First-principles data

[r²SCAN] LiNbO3-type LiTaO3, scandium-on-lithium substitution: d_min(Sc–O), q = +2 = 2.05 Å, Sc off-site displacement, q = +2 = 0.01 Å
[ωB97M-V/SMD//B3LYP-D4 with 12 explicit outer waters] [Mn(CH2N5)(OH)(H2O)4] dissolved in water, octahedral, sextet, ligand bound by 1 ring N; ligand, in any protonation state: 5-aminotetrazolate: Σq_IAO(outer H2O) = -0.18 e
[detailed balance with unit sticking on r2SCAN+rVV10//rev-vdW-DF2] AlI adsorbed on Al-terminated NiAl(100) (remark: the same calculation in rev-vdW-DF2 missed its lab check on binding energies): log₁₀ of the desorption rate coefficient in s⁻¹ at 200 °C = -16.8, log₁₀ of the desorption rate coefficient in s⁻¹ at 300 °C = -11.1, log₁₀ of the desorption rate coefficient in s⁻¹ at 400 °C = -7.1
[HSE06 on r2SCAN geometries] amorphous indium gallium zinc oxide with an atomic ratio of In:Ga:Zn = 1:1:4, O atom (of a hydroxyl; neighbours Ga at 1.87 Å (which has 4 O), Ga at 1.94 Å (5 O); H at 0.990 Å; 0.99 Å from the defect) at interstitial H (charge +1; as a hydroxyl; nearest metals Zn at 2.3 Å, Ga at 2.4 Å, Zn at 2.5 Å, Ga at 2.6 Å and Zn at 3.1 Å) (remark: such values missed their lab check; a learned potential made the glass; includes a lasting rearrangement of the glass): ¹⁷O quadrupolar coupling constant C_Q = 7.51 MHz, quadrupolar asymmetry = 0.58
[HISS] O interstitial at the a-SiO2/a-InGaZnO4 interface, structural model 2, 1.1 Å into the amorphous SiO2 from interface 2, bonded to 1 In + 1 O at charge +1, bonded to 3 In at charge -2 (remark: one site in one model; the defect moves or rebonds away from this site; its depth differs with its charge; the same calculation in HSE06 missed its lab check): thermodynamic transition level ε(+1/0) relative to the valence band maximum of amorphous InGaZnO4 = 1.74 eV
[RPBE//rev-vdW-DF2] the reaction SiH3CH3* → SiH2CH3* + H* on Si-terminated MnP-type RhSi(011) (axes b < a < c) precovered with 20.2 Rh per nm², 1.58 nm² cell (remark: not checked against measurements; it may split as it lands): reaction energy with each species adsorbed separately = -1.96 eV
[ωB97M-V/SMD//B3LYP-D4] Si(OH)F2-GeH3 cluster model of SiGe at the first transition state of silicon–germanium bond scission by HF2⁻ in water, 3 further explicit waters, etchant at 1 mol/L, associative path; at this point: Si-F forms: Wiberg bond index of the Si–Ge bond to the leaving group = 0.90, intrinsic atomic orbital (IAO) charge on the Si center = 1.64 e, intrinsic atomic orbital (IAO) charge of the departing germanium = 0.16 e, Wiberg index for the partially formed Si-F bond = 0.18
[rev-vdW-DF2] SiFI3 adsorbed on the (110) facet of Mo5Si3 with Si as the terminating layer (remark: this method missed its lab check): adsorption energy ΔE_ads (exothermic negative) = -0.81 eV, formation energy ΔE_f with respect to gaseous HF, SiH4, HI and H2 = -3.97 eV
[DD-PBE0 on HSE06 geometries] wurtzite AlN in P63mc, complex formed by a zinc-on-aluminum substitution and a calcium-on-aluminum substitution, charge +1, spin 3/2, about Cs symmetry, nucleus: Al with 4 N at 1.86 to 1.89 Å, 3.97 Å from the atom with the most spin, mean of 2 alike (remark: a state with opposed spins is lower; the ground state is unsure): ²⁷Al quadrupolar coupling constant = -3.30 MHz, net spin within the atom's Voronoi cell = -0.002 electrons
[BEEF-vdW on rev-vdW-DF2 geometries] bare Al(111) substrate, ordered monolayer of the thiol C10H5F17S (R-SH → RS* + ½ H2, R = 1H,1H,2H,2H-perfluorodecyl), 2.9 molecules per nm², 1 per cell (remark: not checked against measurements): bare-surface work function Φ_0 = 4.26 eV
[ωB97M-V/SMD//B3LYP-D4] third intermediate in the aqueous cleavage of the Zr-O bond of Zr(OSiH3)2(OH)-OSiH3 (a cluster model of a silicate of Zr) by HF2⁻, 3 further explicit waters, etchant at 1 mol/L, a path on which the metal first binds the new group; at this point: with the bond whole and a new group other than water on the metal: Wiberg bond index of the Zr–O bond to the leaving group = 0.28, intrinsic atomic orbital (IAO) charge on the Zr center = 1.74 e, intrinsic atomic orbital (IAO) charge of the departing oxygen = -0.87 e
[PBE0-D3(BJ)//ωB97X-D3(BJ)] gas-phase ion-pair formation e⁻ + Hf(OMe)4(py) → Hf(OMe)4⁻ + pyridine⁺ + e⁻, py: pyridine (remark: not checked against measurements): thermodynamic threshold energy at 0 K = 10.27 eV
[r2SCAN on HSE06 geometries] β-Ga2O3, complex formed by a carbon-on-oxygen substitution and a beryllium-on-gallium substitution, charge 0, spin 1/2, on the Ga site with 4 O at a mean 1.84 Å and the O site with 3 Ga at a mean 1.87 Å, about C1 symmetry, nucleus: C with 1 O at 1.47 Å and 2 Ga at 1.96 to 1.99 Å, part of the defect and with the most spin (remark: this charge is never the stable one; in a test radical the isotropic part was over 25% off the all-electron value): carbon-13 contact hyperfine coupling = 185 MHz, b(¹³C) (where A∥ = a + 2b) = 72.9 MHz
[PBEsol on rescaled r2SCAN geometries] IrAl in Pm-3m, He trapped at a vacancy of Ir, He next to 8 Al and 6 Ir, including the vacancy's formation, He taken from He gas, removed Ir referred to the pure element (remark: not checked against measurements; the real crystal is probably full of vacancies, unlike this ideal one): solution energy without ZPE correction = 2.08 eV, solution energy E_sol with r²SCAN ZPE = 2.18 eV
[r2SCAN+rVV10] a single Pd adatom on monolayer h-BN (remark: this method missed its lab check on barriers): minimum activation energy for surface diffusion by hopping = 0.202 eV
[r²SCAN] diamond-cubic Ge in Fd-3m, complex formed by nitrogen on a lattice site and aluminum on a lattice site, at the measured lattice, charge -2, Cs symmetry, local vibrational mode: the highest of 5, shared by the defect's N and Al (remark: the cell may be too small): proportion of the vibrational mode's kinetic energy localised on the nitrogen of the defect = 0.79, proportion of the vibrational mode's kinetic energy localised on the aluminum of the defect = 0.19, displacement angle θ relative to ⟨111⟩ (defect N) = 22 deg
[PBEsol] body-centered cubic Nb, vacancy-mediated gold diffusion on the niobium sublattice, path: the lowest for long-range travel (remark: an unconfirmed saddle; this method missed its lab check): activation volume for migration (positive when the barrier increases with pressure) = 0.8 Å3
[RPBE//r2SCAN+rVV10] unpassivated CaO(100) surface, reaction Ca(OCH3)2* + 2 H* (on O) → Ca vacancy holding 2 H + Ca(OCH3)2(g) at a top Ca atom (originally bonded to 5 O), 1.37 nm² cell (remark: not checked against measurements): desorption energy of the etching product = 2.55 eV
[r2SCAN+rVV10] 3-atom ruthenium cluster on oxygen-covered Mo(110) (1/2 monolayer, three-fold hollows, 2×1), lowest form found, including any reaction with the surface (remark: this method missed its lab check; may include a change of the surface itself; it reacts with the surface, and a lower structure may well be missing): energy per atom to break the cluster up completely into isolated adatoms on the surface = 0.33 eV
[HISS] interstitial hydrogen close to the interface between pseudomorphic In0.5Ga0.5P and GaAs(001), 4.2 Å into the GaAs from interface 1, bonded to 1 As + 1 Ga at charge +1, bonded to 1 Ga at charge -1 (remark: one site in one model; a metastable level in HSE06; the same calculation in HSE06 missed its lab check): (+1/0) charge transition level above the VBM of GaAs = 1.41 eV
[r²SCAN] a-In-Ga-O (cation ratio In:Ga = 3:1), O atom (bonded to 3 Ga; 3.98 Å from the defect) at an O vacancy (charge 0; the missing O was bonded to 2 In and 1 Ga; nearest metals In at 1.9 Å, In at 2.1 Å, Ga at 2.1 Å, In at 3.4 Å and In at 3.5 Å) (remark: such values missed their lab check; a learned potential made the glass; it may ionize in a larger cell): ¹⁷O quadrupolar coupling constant C_Q = 4.84 MHz, quadrupolar asymmetry = 0.56
[HSE06] diamond cubic Si, complex formed by indium on a lattice site and indium on a lattice site, in its lowest form at each charge: (-1/0) acceptor level above the valence band = 0.81 eV, pressure dependence of the (0/-1) level above E_V, d(E_T − E_V)/dP = -3 meV/GPa, pressure coefficient of the energy separation from the (0/-1) level up to the CBM = -14 meV/GPa
[rev-vdW-DF2] bare Ir(111), band of the antisymmetric deformation of CH3 bonded to Ir (mixed with the umbrella of CH3 bonded to N; antisymmetric deformation of CH3 bonded to Si; 2 modes per cell) at the reacting site after the step SiMe3* → SiMe2* + Me* (earlier: SiMe3(NMe2) dissociates at its bond to NMe2), 1.0 nm² cell (remark: not checked against measurements; the product may have lower forms): out-of-plane IR intensity per cell = 1.3 km/mol
[r2SCAN+rVV10] Pt(MeCp)Me3 adsorbed on hydroxylated monoclinic HfO2(001), with 7.6 bridging OH per nm², coverage 0.95 per nm², intact: shortest H(adsorbate)-Hf(surface) bond length = 2.73 Å, maximum change in Pt–C bond length upon adsorption = -0.025 Å